First-principles data

When titanium niobium telluride (TiNb2Te4) [No. 12] is calculated with r2SCAN meta-GGA, the EFG tensor eigenvalue Vzz for Ti is -2.87 ×10²¹ V/m², the η of the EFG at Ti is 0.32, the absolute value of the nuclear quadrupole coupling constant of titanium is 17.1 MHz, the max. NQR freq. (Ti) is 3.63 MHz, the EFG tensor eigenvalue Vzz for Nb is -2.85 ×10²¹ V/m² and the η of the EFG at Nb is 0.38.

We ran r2SCAN meta-GGA on Hf2FePtBi2 [I-42d] and found that its EFG tensor eigenvalue Vzz for Hf is 2.25 ×10²¹ V/m², its η of the EFG at Hf is 0.50, its absolute value of the nuclear quadrupole coupling constant of hafnium is 183 MHz, its max. NQR freq. (Hf) is 38.2 MHz, its EFG tensor eigenvalue Vzz for Fe is 0.42 ×10²¹ V/m² and its η of the EFG at Fe is 0.00.

When intermetallic Ag8InAl2 [No. 2] is calculated with r2SCAN meta-GGA, the EFG tensor eigenvalue Vzz for In is 19.6 ×10²¹ V/m², the η of the EFG at In is 0.49, the absolute value of the nuclear quadrupole coupling constant of indium is 367 MHz, the max. NQR freq. (In) is 59.9 MHz, the EFG tensor eigenvalue Vzz for Al is -1.00 ×10²¹ V/m² and the η of the EFG at Al is 0.27.

When zirconium silicide (ZrSi64) [No. 215] is calculated with r2SCAN meta-GGA, the EFG tensor eigenvalue Vzz for Zr is 0.00 ×10²¹ V/m².

We ran r²SCAN+U on magnesium vanadium oxide (Mg5VO6) [No. 12] and found that its EFG tensor eigenvalue Vzz for V is 0.24 ×10²¹ V/m², its η of the EFG at V is 0.25, its absolute value of the nuclear quadrupole coupling constant of vanadium is 0.303 MHz and its max. NQR freq. (V) is 0.065 MHz.

When intermetallic Zr3Ni8Al [No. 160] is calculated with r2SCAN meta-GGA, the EFG tensor eigenvalue Vzz for Al is -0.09 ×10²¹ V/m², the η of the EFG at Al is 0.00, the absolute value of the nuclear quadrupole coupling constant of aluminum is 0.331 MHz and the max. NQR freq. (Al) is 0.099 MHz.

We ran r²SCAN+rVV10 on NH4I [No. 129] and found that its EFG tensor eigenvalue Vzz for N is -0.01 ×10²¹ V/m², its η of the EFG at N is 0.00, its absolute value of the nuclear quadrupole coupling constant of nitrogen is 0.0049 MHz, its max. NQR freq. (N) is 0.0036 MHz, its EFG tensor eigenvalue Vzz for H is 2.87 ×10²¹ V/m² and its η of the EFG at H is 0.00.

When intermetallic Ho2Ni2In [No. 65] is calculated with r2SCAN meta-GGA, the EFG tensor eigenvalue Vzz for Ni is 5.56 ×10²¹ V/m², the η of the EFG at Ni is 0.58, the absolute value of the nuclear quadrupole coupling constant of nickel is 21.8 MHz, the max. NQR freq. (Ni) is 11.5 MHz, the EFG tensor eigenvalue Vzz for In is -13.0 ×10²¹ V/m² and the η of the EFG at In is 0.24.

We ran r²SCAN+rVV10 on NH3BH3 [Pmn21] and found that its EFG tensor eigenvalue Vzz for N is -2.77 ×10²¹ V/m², its η of the EFG at N is 0.24, its absolute value of the nuclear quadrupole coupling constant of nitrogen is 1.37 MHz, its max. NQR freq. (N) is 1.11 MHz, its EFG tensor eigenvalue Vzz for B is 1.43 ×10²¹ V/m² and its η of the EFG at B is 0.07.

When Rb2PbW3O12 [R-3m] is calculated with r2SCAN meta-GGA, the EFG tensor eigenvalue Vzz for Rb is 0.20 ×10²¹ V/m², the η of the EFG at Rb is 0.00, the absolute value of the nuclear quadrupole coupling constant of rubidium is 0.651 MHz, the max. NQR freq. (Rb) is 0.326 MHz, the EFG tensor eigenvalue Vzz for Pb is 0.51 ×10²¹ V/m² and the η of the EFG at Pb is 0.00.

When yttrium nickel oxide (YNiO3) [No. 167] is calculated with r²SCAN+U, the EFG tensor eigenvalue Vzz for O is 10.6 ×10²¹ V/m², the η of the EFG at O is 0.08, the absolute value of the nuclear quadrupole coupling constant of oxygen is 6.58 MHz and the max. NQR freq. (O) is 1.97 MHz.

When Sr2GeO4 [No. 70] is calculated with r2SCAN meta-GGA, the EFG tensor eigenvalue Vzz for Sr is -10.1 ×10²¹ V/m², the η of the EFG at Sr is 0.50, the absolute value of the nuclear quadrupole coupling constant of strontium is 74.5 MHz, the max. NQR freq. (Sr) is 12.2 MHz, the EFG tensor eigenvalue Vzz for Ge is 4.98 ×10²¹ V/m² and the η of the EFG at Ge is 0.55.

We ran r2SCAN meta-GGA on Na3Ca2SbO6 [No. 70] and found that its EFG tensor eigenvalue Vzz for Ca is 3.35 ×10²¹ V/m², its η of the EFG at Ca is 0.07, its absolute value of the nuclear quadrupole coupling constant of calcium is 3.31 MHz, its max. NQR freq. (Ca) is 0.708 MHz, its EFG tensor eigenvalue Vzz for Sb is -1.89 ×10²¹ V/m² and its η of the EFG at Sb is 0.29.

When lithium indium chloride (LiIn3Cl6) [No. 225] is calculated with r²SCAN+rVV10, the EFG tensor eigenvalue Vzz for Li is 0.00 ×10²¹ V/m², the EFG tensor eigenvalue Vzz for Cl is 10.6 ×10²¹ V/m², the η of the EFG at Cl is 0.00, the absolute value of the nuclear quadrupole coupling constant of chlorine is 20.9 MHz and the max. NQR freq. (Cl) is 10.4 MHz.

We ran r2SCAN meta-GGA on La2O2(O2) [C2/m] and found that its EFG tensor eigenvalue Vzz for La is 11.1 ×10²¹ V/m², its η of the EFG at La is 0.03, its absolute value of the nuclear quadrupole coupling constant of lanthanum is 55.5 MHz and its max. NQR freq. (La) is 11.9 MHz.

We ran r2SCAN meta-GGA on YPt2Zn9 [I41/amd] and found that its EFG tensor eigenvalue Vzz for Y is -0.46 ×10²¹ V/m² and its η of the EFG at Y is 0.00.

We ran r²SCAN+rVV10 on C18H18Bi2Br6S4 [No. 2] and found that its EFG tensor eigenvalue Vzz for Bi is -12.0 ×10²¹ V/m², its η of the EFG at Bi is 0.14, its absolute value of the nuclear quadrupole coupling constant of bismuth is 122 MHz and its max. NQR freq. (Bi) is 20.3 MHz.

We ran r²SCAN+rVV10 on Tm(OH)2Cl [No. 62] and found that its EFG tensor eigenvalue Vzz for Cl is -5.20 ×10²¹ V/m², its η of the EFG at Cl is 0.53, its absolute value of the nuclear quadrupole coupling constant of chlorine is 10.3 MHz and its max. NQR freq. (Cl) is 5.37 MHz.

When Ag2SnV3S6 [P-62m] is calculated with r2SCAN meta-GGA, the EFG tensor eigenvalue Vzz for Ag is -6.74 ×10²¹ V/m², the η of the EFG at Ag is 0.03, the EFG tensor eigenvalue Vzz for Sn is 10.5 ×10²¹ V/m², the η of the EFG at Sn is 0.06, the EFG tensor eigenvalue Vzz for V is -3.87 ×10²¹ V/m² and the η of the EFG at V is 0.16.

When palladium tin arsenide (PdSnAs) [No. 14] is calculated with r2SCAN meta-GGA, the EFG tensor eigenvalue Vzz for Sn is -10.7 ×10²¹ V/m², the η of the EFG at Sn is 0.98, the EFG tensor eigenvalue Vzz for As is 13.0 ×10²¹ V/m², the η of the EFG at As is 0.19, the absolute value of the nuclear quadrupole coupling constant of arsenic is 97.9 MHz and the max. NQR freq. (As) is 49.2 MHz.

When intermetallic TiVCo2 [No. 123] is calculated with r2SCAN meta-GGA, the EFG tensor eigenvalue Vzz for Ti is 0.94 ×10²¹ V/m², the η of the EFG at Ti is 0.00, the absolute value of the nuclear quadrupole coupling constant of titanium is 5.64 MHz, the max. NQR freq. (Ti) is 1.21 MHz, the EFG tensor eigenvalue Vzz for V is -0.26 ×10²¹ V/m² and the η of the EFG at V is 0.00.

We ran r2SCAN meta-GGA on actinium magnesium tin sulfide (Ac2MgSnS6) [No. 14] and found that its EFG tensor eigenvalue Vzz for Mg is 0.87 ×10²¹ V/m², its η of the EFG at Mg is 0.16, its absolute value of the nuclear quadrupole coupling constant of magnesium is 4.19 MHz, its max. NQR freq. (Mg) is 1.25 MHz, its EFG tensor eigenvalue Vzz for Ac is -13.3 ×10²¹ V/m² and its η of the EFG at Ac is 0.32.

We ran r2SCAN meta-GGA on intermetallic LaMgAu2Zn [No. 119] and found that its EFG tensor eigenvalue Vzz for La is 6.70 ×10²¹ V/m², its η of the EFG at La is 0.00, its absolute value of the nuclear quadrupole coupling constant of lanthanum is 33.4 MHz, its max. NQR freq. (La) is 7.15 MHz, its EFG tensor eigenvalue Vzz for Mg is -0.95 ×10²¹ V/m² and its η of the EFG at Mg is 0.00.

When C7H4O2SZn [C2/c] is calculated with r²SCAN+rVV10, the EFG tensor eigenvalue Vzz for Zn is 5.47 ×10²¹ V/m², the η of the EFG at Zn is 0.53, the absolute value of the nuclear quadrupole coupling constant of zinc is 16.1 MHz, the max. NQR freq. (Zn) is 4.61 MHz, the EFG tensor eigenvalue Vzz for S is 18.5 ×10²¹ V/m² and the η of the EFG at S is 0.46.